Simulation summary

## amorphous InGaZnO4 generated with a cooling rate of 270 K/ps, Ga atom (neighbours O at 1.81, 1.82, 1.82 and 1.92 Å; nearest metal Zn at 2.89 Å; 2.36 Å from the defect) at interstitial H (charge +1; as a hydroxyl; nearest metals Ga at 2.4 Å, Zn at 2.6 Å, Ga at 2.6 Å, In at 2.7 Å and In at 2.7 Å)
r²SCAN results
remark: not checked against measurements; a learned potential made the glass; without the cell's charged background, about 0.2 eV higher per unit of positive charge; with the core hole its sign may differ
initial-state contribution to the Ga 1s binding energy shift from the average over Ga atoms in the defect-free film: 0.18 eV
change in the atom's initial-state Ga 1s binding energy on introducing the defect: 0.46 eV

## Ga2O3 in the amorphous phase, Ga atom (bonded to 4 O; 2.97 Å from the defect) at interstitial H (charge -1; as H on metal; nearest metals Ga at 1.6 Å, Ga at 2.8 Å, Ga at 2.9 Å, Ga at 3.0 Å and Ga at 3.2 Å)
r²SCAN results
remark: not checked against measurements; a learned potential made the glass; usually not the lowest form at this charge; without the cell's charged background, about 0.2 eV higher per unit of positive charge; with the core hole its sign may differ
initial-state contribution to the Ga 1s binding energy shift from the average over Ga atoms in the defect-free film: 0.52 eV
change in the atom's initial-state Ga 1s binding energy on introducing the defect: 0.00 eV

## amorphous 1:3:2 indium-gallium-zinc oxide, Ga atom (neighbours O at 1.80, 1.83 and 1.90 Å; H at 1.72 Å; nearest metal Ga at 3.16 Å; 1.72 Å from the defect) at an O vacancy holding one H (charge +1; as H on metal; the missing O was bonded to 2 Ga and 1 Zn; nearest metals Ga at 1.9 Å, Zn at 1.9 Å, Ga at 2.4 Å, Ga at 3.7 Å and Zn at 3.9 Å)
r²SCAN results
remark: not checked against measurements; a learned potential made the glass; without the cell's charged background, about 0.2 eV higher per unit of positive charge; with the core hole its sign may differ
initial-state contribution to the Ga 1s binding energy shift from the average over Ga atoms in the defect-free film: 0.35 eV
change in the atom's initial-state Ga 1s binding energy on introducing the defect: 0.65 eV